First-principles data

crystal	system	method	remark	result
dried amorphous SiO2, with strained, exposed Si and 1.4 free OH per nm²	surface Si atom (bonded to 3 O, and to C of the adsorbate; 1.4 Å below the adsorbate-free surface's top heavy atom) beside reacted MgCp2 (split into C5H5Mg (on O) and C5H5 (on Si)), coverage 0.69 per nm²	r2SCAN on r2SCAN+rVV10 geometries	one small patch, and a learned potential made the glass; the surface is metastable, as it has a lower form; other products may be lower	Q_Bader of Si (ground state) 3.12 e; QTAIM charge of Si in the presence of the core hole, including the hole's charge 2.96 e
Bi-doped SiGe (F-43m, 6.25% of Si sites substituted, 1.5×10²¹ cm⁻³)	ordered alloy, neutral dopants in a periodic supercell, undoped r2SCAN lattice parameters, without SOC	HSE06 on r2SCAN geometries	this method missed its lab check	electron effective mass from the plasma frequency (undoped host, rigid bands, same n) 0.380 m_0; rigid-band unscreened plasma energy of the pristine host at equal electron density 2.31 eV
5-layer stack of MoS2 in AbA CaC AbA BcB CbC stacking	stacking written from the bottom layer up, anion sites capitalized	optB86b-vdW	not checked against measurements	vacuum-aligned VBM (upper-side vacuum) -5.547 eV; vacuum-aligned CBM (top-side vacuum reference) -4.583 eV
reaction Ir(EtCp)(cod)(g) + 81/2 O3(g) → Ir(s) + 15 CO2(g) + 81/2 O2(g) + 21/2 H2O(g)	cod: 1,5-cyclooctadiene	CCSD(T) with measured sublimation enthalpies	-	enthalpy of reaction at 298 K -149.54 eV
Mo(NH2)(CO)2* → Mo(NH)(CO)2* + H* on the Mo/N-terminated β-Mo2N(001) surface	-	optB88-vdW//rev-vdW-DF2	this method puts whole depositions too far uphill; the surface itself rearranges	energy change of the surface reaction, each species adsorbed on its own 0.47 eV
Ga impurity at the Σ5 (210)[001] symmetric tilt grain boundary in face-centered cubic Ag	solute replacing Ag at 2.2 Å from the GB plane, coverage of 1 atom per 0.75 nm²	r²SCAN	this method missed its lab check	segregation energy from substitutional solution in bulk silver (negative when the solute is bound) -0.28 eV
Zn2SiO4 glass	reaction Si-O + H2O → Si-OH + H-O of one molecule with one Si-O bond, 3-bond average, typical sites	r2SCAN+rVV10	this method missed its lab check on reaction energies; a learned potential made the glass; the search is unsure in glasses with a metal; at some sites the attacked bond doesn't fully break; at some sites it includes a lasting rearrangement of the glass	ΔrE relative to the infinitely separated molecule and glass, negative if exoergic 0.38 eV
bare Mo(110)	reaction FC6H4NH2 → C6H5FN* + H* (by C-H scission), 1.12 nm² cell	optB88-vdW//r2SCAN+rVV10	not checked against measurements	adsorbed-product state energy with respect to the isolated reactants -2.81 eV
pair of neutral Ne and I atoms in vacuum	lowest-energy state found, separate α and β spatial orbitals	scalar-relativistic r2SCAN	-	N↑ − N↓ at 1.1 Å separation 1; N↑ − N↓ at 1.2 Å separation 1; N↑ − N↓ at 1.3 Å separation 1; N↑ − N↓ at 1.4 Å separation 1; N↑ − N↓ at 1.5 Å separation 1; N↑ − N↓ at 1.6 Å separation 1
F on O's site in amorphous InGaZnO4 of low density (4.75 g/cm³)	at an O site originally bonded to Ga at 1.88 Å, In at 2.10 Å, In at 2.22 Å, Zn at 2.47 Å, Fermi level at the conduction band minimum, against ½F2 and ½O2	DD-PBE0	a learned potential made the glass; not checked against measurements; one site in one model; may include the glass's own relaxation	formation energy of the defect in the +1 charge state 0.06 eV; formation energy of the defect in the -1 charge state -0.39 eV
the Σ37 (743)[-111] symmetric tilt grain boundary in CsCl-type RuAl	-	PBEsol + Landauer transport	the same calculation in r2SCAN missed its lab check on pure metals' clean boundaries; may depend on the cell's size	ASR (area-specific resistance) 0.739 fΩ m²; ⟨R⟩, average electron reflection probability 50.3 %; Landauer conductance per unit area 0.6799 ×10¹⁵ S/m²
Ru(0001)-(1×1)-H with H in all fcc hollows	S atom (bonded to 3 Ru of the surface) of adsorbed atomic S, coverage = 0.99/nm2	PBEsol ΔSCF on r2SCAN+rVV10 geometries	-	S 2p3/2 binding energy (referenced to the Fermi level, calibrated to one measured line) 161.77 eV
aqueous equilibrium [VO2F2]⁻ + HF + H2O ⇌ [VOF3(OH)(H2O)]⁻	-	r2SCAN-D4/SMD//B3LYP-D4 with no outer waters	not checked against measurements, and ωB97M-V/SMD's mean absolute error on binding constants is 8.1 log units	decimal logarithm of the equilibrium constant K at 25 °C 1.4
gas-phase reaction [Y(NH2)3]2 → 2 Y(NH2)3	-	a collision-limit estimate on PBE0-D3(BJ)	not checked against measurements	log10 of an upper bound on the high-pressure rate constant in s⁻¹ at 200 °C -8.3; log10 of an upper bound on the high-pressure rate constant in s⁻¹ at 300 °C -3.3; log10 of an upper bound on the high-pressure rate constant in s⁻¹ at 400 °C 0.2
dissociative ionization of gas-phase MoOClBr by electron impact to give MoOBr⁺ + Cl + 2e⁻	-	ωB97M-V//ωB97X-D3(BJ)	not checked against measurements	thermodynamic threshold (T = 0 K) 12.58 eV
the gas-phase dissociative electron attachment e⁻ + SiClI2 → SiI2 + Cl⁻	-	CCSD(T)//ωB97X-D3(BJ)	not checked against measurements	thermodynamic threshold (T = 0 K) -0.64 eV
amorphous phase of In-Ga-Zn-O with 5:1:6 cation stoichiometry	O atom (neighbours Ga at 1.85 Å (which has 4 O), Zn at 2.03 Å (4 O), In at 2.12 Å (5 O); 3.22 Å from the defect) at an O vacancy (charge 0; the missing O was bonded to 3 In; nearest metals In at 1.3 Å, In at 2.2 Å, In at 3.0 Å, Zn at 3.3 Å and In at 3.3 Å)	LAK on r2SCAN geometries	such values missed their lab check; a learned potential made the glass; includes a lasting rearrangement of the glass	¹⁷O QCC (C_Q) 5.19 MHz; asymmetry ηQ of the quadrupole coupling tensor 0.14
H-decorated O vacancy near the interface of amorphous HfO2 on amorphous InGaZn4O7	d_int = 1.8 Å (in a-InGaZn4O7, from interface #1)	HSE	one site in one model; the passivant doesn't stay bonded at the defect	net spin moment of the cell at charge +3 0.00 Bohr magnetons; shortest bond length of the H atom, to O, charge state +3 1.001 Å; IAO partial charge on H (charge state +3) 0.36 e
gaseous Ir(N2)	name: (dinitrogen)iridium	ωB97M-V//ωB97X-D3(BJ)	not checked against measurements; unsure, as CCSD(T) disagrees; includes a large, rough spin-orbit shift; a ground state's spin is unsure	EA_ad 0.75 eV; vertical photodetachment energy of the anion 0.84 eV
O vacancy near the amorphous Al2O3/amorphous InGaZnO4 interface	d_int = 1.5 Å (in a-InGaZnO4, from interface #1)	HSE	one site in one model; a metastable level; the glass itself may hold the carrier; the carrier is trapped on other atoms nearby; this method missed its lab check	Et − Ev (+1/0), a-InGaZnO4 2.54 eV
the gas-phase reaction HfCpCl3 + Si(OH)(OSiH3)3 → Hf(OSi(OSiH3)3)CpCl2 + HCl	second reactant: a molecular model of a lone silanol; surface modeled: silica	PBE0-D3(BJ)//ωB97X-D3(BJ)	not checked against measurements	enthalpy of reaction at 298 K -7.0 kJ/mol
amorphous Ga-Zn oxide (Ga:Zn = 1:5)	Zn atom (neighbours O at 1.92, 1.98, 2.01, 2.22 and 2.41 Å; nearest metal Ga at 2.93 Å; 2.65 Å from the defect) at interstitial H (charge 0; as H on metal; nearest metals Zn at 1.8 Å, Zn at 1.8 Å, Zn at 2.7 Å, Zn at 2.9 Å and Zn at 2.9 Å)	LAK on r2SCAN geometries	a learned potential made the glass; this form is never the stable one in HSE06	atomic s spin population ρs in the PAW sphere -0.002 electrons; p spin population ρp inside the atom's PAW sphere -0.003 electrons; local d spin magnetization in the PAW sphere 0.000 electrons
gas-phase dissociative ionization e⁻ + V(NEtMe) → V + NEtMe⁺ (rearranged) + 2 e⁻	-	CCSD(T)//ωB97X-D3(BJ)	not checked against measurements; a ground state's spin is unsure	thermodynamic threshold (T = 0 K) 8.20 eV
clean W(110)	hexanethiol adsorbed, surface cell area 1.13 nm²	r2SCAN+rVV10	-	E_ads of the molecule (negative = bound) -2.35 eV